First-principles data

MoF₅ adsorbed on the Mo(321) surface; detailed balance with unit sticking on rev-vdW-DF2 (remark: this method missed its lab check on binding energies; some starts fell apart, so it may be short-lived); log10 of the desorption rate constant in s⁻¹ (200 °C) -31.0; log10 of the desorption rate constant in s⁻¹ (300 °C) -22.4; log10 of the desorption rate constant in s⁻¹ (400 °C) -16.4
surface-bound HI on silicon-terminated CoSi₂(111); detailed balance with unit sticking on rev-vdW-DF2 (remark: this method missed its lab check on binding energies; some starts fell apart, so it may be short-lived); log10 of the desorption rate constant in s⁻¹ (200 °C) 11.9; log10 of the desorption rate constant in s⁻¹ (300 °C) 12.3; log10 of the desorption rate constant in s⁻¹ (400 °C) 12.5
cyclo[CH2CH2CH2CH2CH2CH2CHCH] adsorbed on Cu(111); detailed balance with unit sticking on optB88-vdW//rev-vdW-DF2 (remark: the same calculation in rev-vdW-DF2 missed its lab check on binding energies); log10 of the desorption rate constant in s⁻¹ (200 °C) 8.2; log10 of the desorption rate constant in s⁻¹ (300 °C) 9.7; log10 of the desorption rate constant in s⁻¹ (400 °C) 10.7
RuO₃ adsorbed on the Ru(10-15) surface; detailed balance with unit sticking on r²SCAN+rVV10//rev-vdW-DF2 (remark: the same calculation in rev-vdW-DF2 missed its lab check on binding energies); log10 of the desorption rate constant in s⁻¹ (200 °C) -55.7; log10 of the desorption rate constant in s⁻¹ (300 °C) -42.8; log10 of the desorption rate constant in s⁻¹ (400 °C) -33.8
HF(ads) on Si-terminated WSi₂(112), tetragonal phase; detailed balance with unit sticking on r²SCAN+rVV10//rev-vdW-DF2 (remark: the same calculation in rev-vdW-DF2 missed its lab check on binding energies); log10 of the desorption rate constant in s⁻¹ (200 °C) 11.0; log10 of the desorption rate constant in s⁻¹ (300 °C) 11.4; log10 of the desorption rate constant in s⁻¹ (400 °C) 11.7
AlFI2 adsorbed on Al-terminated Al3Ta(110); detailed balance with unit sticking on rev-vdW-DF2 (remark: this method missed its lab check on binding energies); log10 of the desorption rate constant in s⁻¹ (200 °C) -9.8; log10 of the desorption rate constant in s⁻¹ (300 °C) -5.0; log10 of the desorption rate constant in s⁻¹ (400 °C) -1.7
HCOOH adsorbed on the W(110) surface; detailed balance with unit sticking on r²SCAN+rVV10//rev-vdW-DF2 (remark: the same calculation in rev-vdW-DF2 missed its lab check on binding energies); log10 of the desorption rate constant in s⁻¹ (200 °C) -4.1; log10 of the desorption rate constant in s⁻¹ (300 °C) -0.3; log10 of the desorption rate constant in s⁻¹ (400 °C) 2.4
Hhfac adsorbed on Ir(111), Hhfac: hexafluoroacetylacetone (enol); detailed balance with unit sticking on r²SCAN+rVV10//rev-vdW-DF2 (remark: the same calculation in rev-vdW-DF2 missed its lab check on binding energies); log10 of the desorption rate constant in s⁻¹ (200 °C) -5.2; log10 of the desorption rate constant in s⁻¹ (300 °C) -0.9; log10 of the desorption rate constant in s⁻¹ (400 °C) 2.1
CH₃Cl adsorbed on Al-terminated γ-TiAl(110); detailed balance with unit sticking on r²SCAN+rVV10//rev-vdW-DF2 (remark: the same calculation in rev-vdW-DF2 missed its lab check on binding energies; the slab's lower magnetic state isn't used); log10 of the desorption rate constant in s⁻¹ (200 °C) 11.2; log10 of the desorption rate constant in s⁻¹ (300 °C) 11.7; log10 of the desorption rate constant in s⁻¹ (400 °C) 12.0
Al(CH₃CH(CH₂)CH₃)2Cl adsorbed on a (100)-oriented, aluminum-terminated RuAl substrate; detailed balance with unit sticking on optB88-vdW//rev-vdW-DF2 (remark: the same calculation in rev-vdW-DF2 missed its lab check on binding energies); log10 of the desorption rate constant in s⁻¹ (200 °C) -3.1; log10 of the desorption rate constant in s⁻¹ (300 °C) 0.7; log10 of the desorption rate constant in s⁻¹ (400 °C) 3.4
SiBr₃CH₃ adsorbate on a Si/Ti-terminated (131) slab of C54-type TiSi₂ (bulk axes a < b < c); detailed balance with unit sticking on r²SCAN+rVV10//rev-vdW-DF2 (remark: the same calculation in rev-vdW-DF2 missed its lab check on binding energies); log10 of the desorption rate constant in s⁻¹ (200 °C) 4.7; log10 of the desorption rate constant in s⁻¹ (300 °C) 6.7; log10 of the desorption rate constant in s⁻¹ (400 °C) 8.1
SiH₃CH₃ adsorbed on δ-Ni₂Si(100) (b < a < c setting) with Ni termination; detailed balance with unit sticking on RPBE//rev-vdW-DF2 (remark: the same calculation in rev-vdW-DF2 missed its lab check on binding energies); log10 of the desorption rate constant in s⁻¹ (200 °C) 5.6; log10 of the desorption rate constant in s⁻¹ (300 °C) 7.5; log10 of the desorption rate constant in s⁻¹ (400 °C) 8.7
HMe-amd adsorbed on Al/Sc-terminated Al3Sc(111), HMe-amd: N,N'-dimethylacetamidine; detailed balance with unit sticking on optB88-vdW//rev-vdW-DF2 (remark: the same calculation in rev-vdW-DF2 missed its lab check on binding energies); log10 of the desorption rate constant in s⁻¹ (200 °C) 0.9; log10 of the desorption rate constant in s⁻¹ (300 °C) 4.2; log10 of the desorption rate constant in s⁻¹ (400 °C) 6.4
BHCl₂ adsorbed on the Rh(111) surface; detailed balance with unit sticking on optB88-vdW//rev-vdW-DF2 (remark: the same calculation in rev-vdW-DF2 missed its lab check on binding energies); log10 of the desorption rate constant in s⁻¹ (200 °C) -0.2; log10 of the desorption rate constant in s⁻¹ (300 °C) 2.7; log10 of the desorption rate constant in s⁻¹ (400 °C) 4.7
Al(N(CH3)2)Cl2 adsorbed on Al-terminated θ-CuAl2(001); detailed balance with unit sticking on rev-vdW-DF2 (remark: this method missed its lab check on binding energies); log10 of the desorption rate constant in s⁻¹ (200 °C) -5.3; log10 of the desorption rate constant in s⁻¹ (300 °C) -1.2; log10 of the desorption rate constant in s⁻¹ (400 °C) 1.6
BH₂N(C(CH₃)(NCH(CH₃)₂))(CH(CH₃)₂) in the adsorbed state on (0001)-oriented cobalt; detailed balance with unit sticking on r²SCAN+rVV10//rev-vdW-DF2 (remark: the same calculation in rev-vdW-DF2 missed its lab check on binding energies); log10 of the desorption rate constant in s⁻¹ (200 °C) -7.8; log10 of the desorption rate constant in s⁻¹ (300 °C) -2.9; log10 of the desorption rate constant in s⁻¹ (400 °C) 0.6
CH₃* on the N-terminated ε-TaN(10-11) surface; detailed balance with unit sticking on RPBE//rev-vdW-DF2 (remark: the same calculation in rev-vdW-DF2 missed its lab check on binding energies); log10 of the desorption rate constant in s⁻¹ (200 °C) -7.7; log10 of the desorption rate constant in s⁻¹ (300 °C) -3.7; log10 of the desorption rate constant in s⁻¹ (400 °C) -0.8
cyclo[CH2CH2CH2CHCH] adsorbed on Ni(111); detailed balance with unit sticking on rev-vdW-DF2 (remark: this method missed its lab check on binding energies); log10 of the desorption rate constant in s⁻¹ (200 °C) 5.5; log10 of the desorption rate constant in s⁻¹ (300 °C) 7.6; log10 of the desorption rate constant in s⁻¹ (400 °C) 9.0
CH2CO adsorbed on Pt(111); detailed balance with unit sticking on optB88-vdW//rev-vdW-DF2 (remark: the same calculation in rev-vdW-DF2 missed its lab check on binding energies); log10 of the desorption rate constant in s⁻¹ (200 °C) -1.2; log10 of the desorption rate constant in s⁻¹ (300 °C) 2.0; log10 of the desorption rate constant in s⁻¹ (400 °C) 4.2
SiH₃F adsorbed on the (110) facet of tetragonal-phase MoSi₂ terminated by molybdenum and silicon; detailed balance with unit sticking on RPBE//rev-vdW-DF2 (remark: the same calculation in rev-vdW-DF2 missed its lab check on binding energies); log10 of the desorption rate constant in s⁻¹ (200 °C) 9.1; log10 of the desorption rate constant in s⁻¹ (300 °C) 10.3; log10 of the desorption rate constant in s⁻¹ (400 °C) 11.1
cyclo-[CH(SiCl₃)CHCHCHCH] on Si-terminated Mo₃Si(110); detailed balance with unit sticking on rev-vdW-DF2 (remark: this method missed its lab check on binding energies); log10 of the desorption rate constant in s⁻¹ (200 °C) 10.1; log10 of the desorption rate constant in s⁻¹ (300 °C) 11.5; log10 of the desorption rate constant in s⁻¹ (400 °C) 12.5
MoOBr2 adsorbed on Mo/N-terminated β-Mo2N(001); detailed balance with unit sticking on optB88-vdW//rev-vdW-DF2 (remark: the same calculation in rev-vdW-DF2 missed its lab check on binding energies; some starts fell apart, so it may be short-lived); log10 of the desorption rate constant in s⁻¹ (200 °C) -31.6; log10 of the desorption rate constant in s⁻¹ (300 °C) -22.8; log10 of the desorption rate constant in s⁻¹ (400 °C) -16.7
SiF₂ adsorbate on PtSi(011) with Si termination, indexed with axes b < a < c; detailed balance with unit sticking on r²SCAN+rVV10//rev-vdW-DF2 (remark: the same calculation in rev-vdW-DF2 missed its lab check on binding energies); log10 of the desorption rate constant in s⁻¹ (200 °C) -6.5; log10 of the desorption rate constant in s⁻¹ (300 °C) -2.4; log10 of the desorption rate constant in s⁻¹ (400 °C) 0.4
Al(CH3)ClF adsorbed on Al/Ir-terminated IrAl(110); detailed balance with unit sticking on optB88-vdW//rev-vdW-DF2 (remark: the same calculation in rev-vdW-DF2 missed its lab check on binding energies); log10 of the desorption rate constant in s⁻¹ (200 °C) -3.6; log10 of the desorption rate constant in s⁻¹ (300 °C) 0.1; log10 of the desorption rate constant in s⁻¹ (400 °C) 2.7
SiH₄ on the Ni/Si-terminated (111) surface of NiSi; detailed balance with unit sticking on optB88-vdW//rev-vdW-DF2 (remark: the same calculation in rev-vdW-DF2 missed its lab check on binding energies); log10 of the desorption rate constant in s⁻¹ (200 °C) 10.9; log10 of the desorption rate constant in s⁻¹ (300 °C) 11.3; log10 of the desorption rate constant in s⁻¹ (400 °C) 11.5
surface-bound TiF₄ on aluminum-terminated Al₃Ti(110); detailed balance with unit sticking on r²SCAN+rVV10//rev-vdW-DF2 (remark: the same calculation in rev-vdW-DF2 missed its lab check on binding energies); log10 of the desorption rate constant in s⁻¹ (200 °C) -10.3; log10 of the desorption rate constant in s⁻¹ (300 °C) -5.5; log10 of the desorption rate constant in s⁻¹ (400 °C) -2.1
NiCl2 adsorbed on Al/Ni-terminated NiAl(110); detailed balance with unit sticking on rev-vdW-DF2 (remark: this method missed its lab check on binding energies); log10 of the desorption rate constant in s⁻¹ (200 °C) -15.6; log10 of the desorption rate constant in s⁻¹ (300 °C) -10.0; log10 of the desorption rate constant in s⁻¹ (400 °C) -6.1
HCN adsorbed on Si-terminated TiSi(210) (axes b < c < a); detailed balance with unit sticking on r²SCAN+rVV10//rev-vdW-DF2 (remark: the same calculation in rev-vdW-DF2 missed its lab check on binding energies); log10 of the desorption rate constant in s⁻¹ (200 °C) -2.9; log10 of the desorption rate constant in s⁻¹ (300 °C) 0.6; log10 of the desorption rate constant in s⁻¹ (400 °C) 3.0